When an ordered alloy with S substituting for 1 of 8 N atoms in AlN (aluminum nitride) (space group #186) (wurtzite, charge-neutral Al8N7S supercell, space group P3m1, (10-10)[-12-10] shear, other stress components relaxed) is calculated with r2SCAN (remark: run without spin, though a magnetic state lies lower at the highest stress), the bond distance r_Al–N (bond with the largest elongation, shear strain 0%) is 1.893 Å, the bond distance r_Al–N (bond with the largest elongation, shear strain 1.4%) is 1.896 Å, the bond distance r_Al–N (bond with the largest elongation, shear strain 3.5%) is 1.901 Å, the bond distance r_Al–N (bond with the largest elongation, shear strain 7%) is 1.910 Å, the bond distance r_Al–N (bond with the largest elongation, shear strain 10.5%) is 1.921 Å and the bond distance r_Al–N (bond with the largest elongation, shear strain 14%) is 1.934 Å.